First-principles data

Formula, Space group, Theory, Remark, Result
Ag₂HfCl₆, P-31m, rVV10, doubtful, hole eff. mass (directional harmonic avg.) 1.750 m0
BAl₃P₃As, P3m1, r²SCAN+D3(BJ), -, hole eff. mass (directional harmonic avg.) 0.354 m0
CaAgSI, R-3m, vdW-DF3-opt1, -, hole eff. mass (directional harmonic avg.) 1.037 m0
Mg₃STe₂, P-3m1, WC, -, hole eff. mass (directional harmonic avg.) 0.321 m0
Ti2PtNiGe2, P-4m2, DFT-LDA, -, hole eff. mass (directional harmonic avg.) 0.723 m0
InAl₃S₄, P6₃mc, TASK, -, hole eff. mass (directional harmonic avg.) 0.852 m0
InGaAl₂Sb₃As, Cm, optB88-vdW, -, hole eff. mass (directional harmonic avg.) 0.096 m0
ZnHgTi2O6, R3, BLYP, -, hole eff. mass (directional harmonic avg.) 1.637 m0; G_VRH 30.72 GPa; Hill-averaged Young's modulus 85.20 GPa; highest Gamma-point phonon wavenumber of the calculated cell 660.3 cm^-1; Poisson's ratio from the Hill-averaged bulk and shear moduli 0.387; longitudinal sound velocity vl (polycrystalline) 5.141 km/s
Fr₃LaF₆, I4/m, r²SCAN+D3(BJ), -, hole eff. mass (directional harmonic avg.) 1.335 m0
CsBiS₂, R3m, HLE16, -, hole eff. mass (directional harmonic avg.) 2.508 m0
In₂ZnZrN₄, Pm, SCAN+rVV10, -, hole eff. mass (directional harmonic avg.) 0.428 m0
SrSiNb₂O₈, C2/m, DFT (PBEsol), -, hole eff. mass (directional harmonic avg.) 1.566 m0; G_VRH 31.78 GPa; Hill-averaged Young's modulus 79.64 GPa; Poisson's ratio from the Hill-averaged bulk and shear moduli 0.253; longitudinal sound velocity vl (polycrystalline) 4.808 km/s
ZnSnTeO₆, P312, DFT (r2SCAN), -, hole eff. mass (directional harmonic avg.) 3.402 m0
K₂NaI₃, Immm, DFT (r2SCAN), -, hole eff. mass (directional harmonic avg.) 1.052 m0
Sn₄S₇O, P1, DFT (PBEsol), -, hole eff. mass (directional harmonic avg.) 0.816 m0; G_VRH 8.65 GPa; Hill-averaged Young's modulus 21.19 GPa; Poisson's ratio from the Hill-averaged bulk and shear moduli 0.224; longitudinal sound velocity vl (polycrystalline) 2.541 km/s
Cu₂ZnSiS₂Se₂, Fmm2, LDA (VWN), doubtful, hole eff. mass (directional harmonic avg.) 0.327 m0